4H-SiC, complex of carbon on the silicon site and fluorine on the carbon site, 4H polytype, charge 0, spin 1/2, on the hexagonal site of Si and the quasi-cubic site of C, about Cs symmetry, nucleus: Si with 4 C at 1.88 to 1.90 Å, 2.64 Å from the atom with the most spin, mean of 2 alike
functional: hybrid DFT (HSE06)
remark: the isotropic part lacks core polarization
²⁹Si HFC A_xx (principal value of smallest magnitude): -56.2 MHz
²⁹Si principal hyperfine coupling constant (intermediate in magnitude): -58.0 MHz
silicon-29 hyperfine interaction along the principal axis of strongest coupling: -67.2 MHz